Formula, Symmetry, Functional, net magnetic moment μ [μB per atom]
GeNa2Pd3, "R-3m, No. 166", r2SCAN+rVV10, 0.00
PbSn2O6, P42/mnm, r2SCAN+rVV10, 0.00